Computed values

Compound  Space group  Case  Method  Remark  Result
C3Hf2Nb2 (31-1) surface  C2/m, No. 12  -  DFT-r2SCAN  -  adsorption energy of CO by r2SCAN -2.71 eV
In2N3Ti5 (01-12) surface  R-3m, No. 166  -  DFT-r2SCAN  -  adsorption energy of CO by r2SCAN -1.704 eV
Pt3Tm5  P6_3/mcm, No. 193  -  DFT-r2SCAN  −3.03 eV on another face  adsorption energy of CO by r2SCAN -2.451 eV
Ge4Hf3Ni4 (001) surface  Immm, No. 71  slab: large  DFT-r2SCAN  -  adsorption energy of CO by r2SCAN -2.63 eV
Fe2P-type Pt2Ge  P-62m  (11-21) surface  DFT-r2SCAN  -  adsorption energy of CO by r2SCAN -1.833 eV
full-Heusler Co2GaTi (110) surface  -  -  DFT-r2SCAN  -  adsorption energy of CO by r2SCAN -2.219 eV
MnNi5  Cmmm  (131) surface  DFT-r2SCAN  -  adsorption energy of CO by r2SCAN -1.91 eV
Ba5Ga5Pb (0001) surface  P-6m2, No. 187  -  DFT-r2SCAN  -  adsorption energy of CO by r2SCAN -0.89 eV
Hf4N5Zr2 (10-1) surface  C2/m, No. 12  slab: large  DFT-r2SCAN  -  adsorption energy of CO by r2SCAN -3.95 eV
As3In5Se3 (110) surface  Pmm2, No. 25  -  DFT-r2SCAN  -  adsorption energy of CO by r2SCAN -0.33 eV; adsorption energy of H2O by r2SCAN -0.97 eV; adsorption energy of CO less that of H2O by r2SCAN 0.64 eV
Fe13Pt3 (001) surface  Amm2, No. 38  -  DFT-r2SCAN  -  adsorption energy of CO by r2SCAN -1.809 eV
As2Ni4Zr (211) surface  P4_2/mnm, No. 136  -  DFT-r2SCAN  -  adsorption energy of CO by r2SCAN -2.201 eV